Simulation summary

HSE06+rVV10 on r2SCAN+rVV10 geometries gives one Re atom on free-standing monolayer h-BN with a six-atom hole (one ring) whose 6 rim atoms each carry one H (remark: the same calculation in r2SCAN+rVV10 missed its lab check; the path didn't fully converge; a second code binds it more weakly) a transition-state energy relative to the isolated atom, for passage through the sheet of 0.11 eV.

RPBE//r2SCAN+rVV10 gives tricarbonyl(1,3-cyclohexadiene)ruthenium adsorbed on bare TiSi$_{2}$ (C54) (001) (in-plane cell area 1.57 nm²) (remark: not checked against measurements; includes a rearrangement of the surface; the adsorbed molecule has a nearly broken bond; the slab has a lower form) a molecular adsorption energy (negative if bound) of -0.75 eV.

transition-state theory on ωB97M(2)//PBE0-D3(BJ) predicts that the gas-phase reaction BMe2(NiPr2) → BMe2(NHiPr) + propene (remark: not checked against measurements) has a log10 of the high-pressure-limit unimolecular rate constant k∞ in s⁻¹ at 200 °C of -23.7, a log10 of the high-pressure-limit unimolecular rate constant k∞ in s⁻¹ at 300 °C of -17.1 and a log10 of the high-pressure-limit unimolecular rate constant k∞ in s⁻¹ at 400 °C of -12.4.

scalar-relativistic ωB97M-V gives a two-atom system of uncharged Co and Mo in free space (most stable electronic state found, E = 0 for the dissociated atoms) (remark: not checked against measurements) an interaction energy at a separation of 1.2 Å of 35.01 eV, an interaction energy at a separation of 1.3 Å of 20.09 eV, an interaction energy at a separation of 1.4 Å of 11.40 eV, an interaction energy at a separation of 1.5 Å of 6.482 eV, an interaction energy at a separation of 1.6 Å of 3.721 eV and an interaction energy at a separation of 1.8 Å of 1.376 eV.

r2SCAN meta-GGA predicts that silicon nitride (P6$_{3}$/m) (isostructural with β-Si$_{3}$N$_{4}$, under isotropic in-plane tensile strain parallel to (10$\bar{1}$0), unconstrained in the perpendicular direction) has an in-plane normal stress component parallel to [0001] at the stress maximum (positive if tensile) of 47.9 GPa, a normal stress along the in-plane direction transverse to [0001] at the highest stress (tensile positive, compressive negative) of 40.9 GPa, a d$_{min}$(Si–N) at peak stress (neighbor pairs of the unstrained lattice) of 1.73 Å and a longest Si-N distance at maximum stress among pairs that are neighbours in the undeformed lattice of 1.92 Å.

PBEsol on rescaled r2SCAN geometries gives a free-standing (001) slab, 1.18 nm thick, of niobium arsenide (I4$_{1}$md) (8 atomic layers thick, inequivalent surfaces, Nb termination on top, in-plane current along the less conductive <100> direction at 300 K) (remark: not checked against measurements) a ballistic conductance per unit width G/W of 5.51 G₀/nm, a ballistic conductance per unit area of 0.366 ×10¹⁵ S/m², an area-normalized ballistic conductance relative to bulk of 6.73, an electrical conductivity normalized to the bulk value for the same constant relaxation time of 4.20 and a majority-spin ballistic conductance fraction G$_{maj}$/(G$_{maj}$ + G$_{min}$) of 51 %.

a collision-limit estimate on ωB97M(2)//PBE0-D3(BJ) gives the gas-phase reaction W(NtBu)2F2 → W(NtBu)2F + F (remark: not checked against measurements) a common logarithm of an upper bound on the high-pressure-limit rate constant in s⁻¹ at 200 °C of -43.9, a common logarithm of an upper bound on the high-pressure-limit rate constant in s⁻¹ at 300 °C of -33.0 and a common logarithm of an upper bound on the high-pressure-limit rate constant in s⁻¹ at 400 °C of -25.4.

HSE06+D3(BJ)//r2SCAN+rVV10 gives a single silver adatom on a bare AlN(10$\bar{1}$0) surface (remark: the same calculation in r2SCAN+rVV10 missed its lab check on metal adatoms) an atomic adsorption energy with respect to the isolated atom (negative means binding) of -1.564 eV.